Simulation summary

monoclinic hafnium oxide in P2₁/c, monoclinic, carbon-carbon pair (C_O–C_O), charge +1, spin 1/2, on the O site with 3 Hf at a mean 2.08 Å and the O site with 3 Hf at a mean 2.08 Å, about C1 symmetry, nucleus: Hf with 6 O at 2.04 to 2.25 Å and 1 C at 2.33 Å, 3.25 Å from the atom with the most spin by DD-PBE0 on HSE06 geometries (remark: hardly checked against measurements for such a metal; the orbital term is left out, and may be large; the isotropic part lacks core polarization) -> ¹⁷⁷Hf Fermi contact hyperfine interaction 57.0 MHz, b(¹⁷⁷Hf) in A∥ = a + 2b 4.62 MHz